Simulation summary

formula, space group, method, heat of formation [eV atom⁻¹]
ordered Ga0.5Al0.5N, No. 156, r²SCAN+rVV10, -1.19